Computed values

| Compound | Space group | Case | Method | Result |
|---|---|---|---|---|
| Zn3CdHgSeTe4 | Pm | -1.5% uniaxial strain parallel to [010] | HSEsol | calculated lowest direct bandgap 0.643 eV |
| Rb2SBr4 | I4/mmm | +1.5% shear deformation between [100] and [001] | PBEsol0 | calculated lowest direct bandgap 3.881 eV |
| C3H6N10O3 | P1 | at 4 GPa | optB88-vdW | calculated lowest direct bandgap 1.507 eV |
| ZnYAlSeTe3 | P1 | - | HSE06 hybrid DFT | calculated lowest direct bandgap 2.188 eV |
| lithium niobate-type zinc metagermanate | - | - | DFT-LDA | calculated lowest direct bandgap 1.756 eV |
| Al2SnI6 | R3 | - | rev-vdW-DF2 | calculated lowest direct bandgap 2.129 eV |
| KGaSe2 | I-42d | same cell size and shape as KInSe2 | DD-r²SCANH | calculated lowest direct bandgap 2.962 eV |
| CdAlH5 | Immm | - | HSE06 hybrid DFT | calculated lowest direct bandgap 1.792 eV |
| CaK2Se2 | P-3m1 | - | RS-DDH | calculated lowest direct bandgap 3.561 eV |
| Pb2YNbO6 | C2/m | biaxially strained by +0.8% in the (001) plane | HSE06 hybrid DFT | calculated lowest direct bandgap 3.275 eV; strain energy 1.086 meV atom⁻¹; mean in-plane stress σ_∥ (positive = tensile) 1.637 GPa |
| Cd5HgS5Te | P3m1 | at 2 GPa | HSE06 hybrid DFT | calculated lowest direct bandgap 0.430 eV |
| Zr3S2Se2Te2 | P-3m1 | +1% biaxial strain in the (0001) plane | HSEsol | calculated lowest direct bandgap 0.788 eV |